DFT results

the reaction N2O* → NO* + N* on Rh(111) precovered with 9.9 O per nm², 1.01 nm² cell | r2SCAN+rVV10//rev-vdW-DF2 (remark: the same calculation in rev-vdW-DF2 missed its lab check on clean surfaces' barriers; the barrier may be far too high, as the path may not begin at the reactant's lowest pose; the layer rearranges into a higher form than its reference, and a lower one may exist; the search may have missed a lower arrangement of the layer; the saddle is mainly another motion than the bond's breaking; the slab's lower magnetic state isn't used; it binds differently on the clean surface) | ΔE_TS relative to the clean surface (gas-phase reference for both): 1.87 eV
reaction Ti(N(CH3)2)2Cl2* → Ti(N(CH3)2)2Cl* + Cl* on Si-terminated C54-TiSi2(111) precovered with 3.7 N(CH3)2 per nm², A = 1.36 nm² | optB88-vdW//rev-vdW-DF2 (remark: the same calculation in rev-vdW-DF2 missed its lab check on clean surfaces' barriers; the saddle has no imaginary mode on a rigid slab; the surface itself rearranges; the layer rearranges into a higher form than its reference, and a lower one may exist; it binds differently on the clean surface) | ΔE_TS relative to the clean surface (gas-phase reference for both): 2.08 eV
reaction AlH3(N(CH3)3)* → AlH2(N(CH3)3)* + H* on Al-terminated Al3Ti(110) precovered with 7.1 Br per nm², A = 1.4 nm² | optB88-vdW//rev-vdW-DF2 (remark: the same calculation in rev-vdW-DF2 missed its lab check on clean surfaces' barriers; the layer has a lower arrangement that the search missed; the surface itself rearranges; the layer rearranges into a higher form than its reference, and a lower one may exist; the search may have missed a lower arrangement of the layer; may include a further rebuilding of the surface; it binds differently on the clean surface) | ΔE_TS relative to the clean surface (gas-phase reference for both): 0.47 eV
SiCl4* dissociation into SiCl3* and Cl* on the Si-terminated (112) surface of tetragonal WSi2 with 2.4 preadsorbed O atoms per nm², A = 1.24 nm² | rev-vdW-DF2 (remark: this method missed its lab check on clean surfaces' barriers; the layer has a lower arrangement that the search missed; counts from the reactant's rearranged layer; the top may be too high, as its layer is in a higher form than the reactant's; the clean surface's value is doubtful; it binds differently on the clean surface) | ΔE_TS relative to the clean surface (gas-phase reference for both): 0.42 eV
adsorbed Ru(acac)2(CO)2 → adsorbed Ru(acac)(CO)2 + adsorbed acac on Ru(0001) pre-covered by NH at 3.8 nm⁻², 1.59 nm² cell, acac: acetylacetonate | rev-vdW-DF2 (remark: this method missed its lab check on clean surfaces' barriers; DFT didn't follow the whole path; the clean surface's value is doubtful) | ΔE_TS relative to the clean surface (gas-phase reference for both): 0.55 eV
reaction MoCp(CO)2(NO)* → MoCp(CO)(NO)* + CO* on Mo(321) precovered with 10.8 NH per nm², A = 1.67 nm² | rev-vdW-DF2 (remark: this method missed its lab check on clean surfaces' barriers; the saddle has no imaginary mode on a rigid slab; an earlier saddle may be higher; it binds differently on the clean surface; the top lies below the separated reactants or products) | ΔE_TS relative to the clean surface (gas-phase reference for both): 4.06 eV
(CH3)2NNH2* decomposition to CH3N(CH2)NH2* + H* over Ir(111) in the presence of coadsorbed ethylcyclopentadienyl (EtCp) at 1.9 nm⁻², A = 1.61 nm² | rev-vdW-DF2 (remark: this method missed its lab check on clean surfaces' barriers; the clean surface's cell may differ in width) | ΔE_TS relative to the clean surface (gas-phase reference for both): 0.59 eV
elementary step Al(N(CH3)2)3(ads) → Al(N(CH3)2)2(ads) + N(CH3)2(ads) on I-precovered Al3Sc(111) (mixed Al–Sc termination, 5.4 I nm⁻²), A = 2.03 nm² | optB88-vdW//rev-vdW-DF2 (remark: the same calculation in rev-vdW-DF2 missed its lab check on clean surfaces' barriers; it binds differently on the clean surface) | ΔE_TS relative to the clean surface (gas-phase reference for both): 1.55 eV